Computed values

B3LYP-D4/C-PCM run on intermediate minimum along the reaction coordinate for Si–O scission by HF in the water-solvated SiGe model cluster Si(GeH3)3-OH, 3 further explicit waters, etchant at 1 mol/L, associative path; at this point: adduct finished: Si-O distance (bond to the leaving group) = 1.718 Å, Si-F distance (new bond) = 1.839 Å, angle between the new bond and the bond to the leaving group = 87 degrees
r2SCAN on r2SCAN+rVV10 geometries run on bare (111)-oriented aluminum surface, surface Al atom (bonded to 7 Al, and to C of the adsorbate; 0.2 Å above the adsorbate-free surface's top heavy atom) beside the adsorbed product of the step OMe* → H2C=O* + H* (earlier: OMe is adsorbed alone), at a coverage of 0.91/nm² (remark: the product may have lower forms) finished: Bader charge of Al (ground state) = 0.95 e, Bader charge of Al (with the core hole, counting its charge) = -0.33 e
RPBE//r2SCAN+rVV10 run on β-Si3N4(0001) surface with 6.0 OH groups and 6.0 NH groups per nm², etch step (*N)2Si(OH)2 + H2O(g) + H2O(g) → (*N)Si(OH)3 + *NH + H2O(g) (H2O breaking the Si-N back bond, with a second H2O as the proton's relay; once the site has reacted with 1 H2O; the site also has a dative bond to *NH2), cell area 1.50 nm² (remark: not checked against measurements; includes the relief of any strain from the step before; the surface is metastable, as it has a lower form) finished: reaction energy (from the separated reactants to the separated products) = 0.81 eV, reaction energy (from the separated reactants to the adsorbed products, before desorption) = 0.72 eV
harmonic transition-state theory on rev-vdW-DF2 run on elementary step CH3CH2OH* → CH3CH2O* + H* on O-covered Mo(110) with 10.7 preadsorbed O atoms per nm², supercell area of 1.12 nm² (remark: this method missed its lab check on clean surfaces' barriers; the layer rearranges into a lower form than its reference; the layer has a lower arrangement that the search missed) finished: log10 of the backward rate constant in s⁻¹ (300 °C, per site at unit coverages) = -2.3
rev-vdW-DF2//r2SCAN+rVV10 run on Cl-exchanged Ge(110):H (one H per top Ge atom) with 6.6 H per nm² converted to Cl, removal of one surface atom as GeCl2(g), 1.36 nm² supercell (remark: not checked against measurements; an upper bound) finished: removal energy (at the easiest site found, with any ligands taken from the surface) = 1.72 eV
r2SCAN+rVV10 run on a bilayer of GaSe-type GaInS2 (S-Ga-In-S from the bottom) on SnS2 midway between AbC AbbA and AbC BccB stacking, sites lettered from the bottom, anions in capitals, strained to a common lattice (remark: not checked against measurements) finished: energy relative to AbC AbbA stacking = 15.36 meV per unit cell, interlayer spacing between the facing atomic planes = 3.220 Å, electrostatic potential step (vacuum above minus below) = -402.6 mV
r2SCAN run on added Pt atom in a-SiN:H (H content 20 at.%), charge -1 e, most stable site in each amorphous cell, cell-averaged (remark: this method missed its lab check; the glass is a bond-switching model; charge or spin leaves the guest in some cells) finished: distance from Pt to its nearest atom = 1.57 Å
HSE06 on r2SCAN geometries run on additional zinc atom in the amorphous La2Si2O7 matrix, charge state +1, EF at midgap, averaged over the lowest-energy site of each cell (remark: not checked against measurements; a learned potential made the glass; charge or spin leaves the guest in some cells) finished: solution energy (against a free Zn atom) = -0.23 eV
PBEsol on r2SCAN geometries run on Nb (Im-3m), Mn migration by the interstitial mechanism (remark: the same calculation in r2SCAN missed its lab check; a lower path may be missing) finished: energy of the highest saddle above the substitutional guest = 2.32 eV
HISS run on alpha-Al2O3 (R-3c), interstitial N, net spin 1 μB at charge 0 and 0 μB at charge -1, in a metastable form at charge -1 (remark: from an extrapolated curve; such barriers missed their lab check, and real ones can be far lower) finished: classical capture barrier from the configuration-coordinate curves (hole capture at charge -1) = 1.42 eV
r2SCAN+rVV10 run on a bilayer of HfSSe (S-Hf-Se from the bottom) on ZrS2 in AbC BcA stacking, sites lettered from the bottom, anions in capitals, strained to a common lattice (remark: not checked against measurements) finished: valence band maximum relative to the vacuum above (at Γ) = -6.144 eV, share of the valence band maximum on layer 1 from the bottom = 0.00 %, share of the valence band maximum on layer 2 from the bottom = 100 %, conduction band minimum relative to the vacuum above (at M) = -5.363 eV, share of the conduction band minimum on layer 1 from the bottom = 88 %, share of the conduction band minimum on layer 2 from the bottom = 12 %
PBEsol run on Ar at the (10-12)[1-210] symmetric tilt grain boundary in hcp Ru, one solute atom per 0.69 nm² (remark: only its sign in r2SCAN was checked against measurements) finished: Rice-Wang change in the work of separation per solute atom (negative if embrittling) (solute at its most stable site on either fracture surface) = -7.40 eV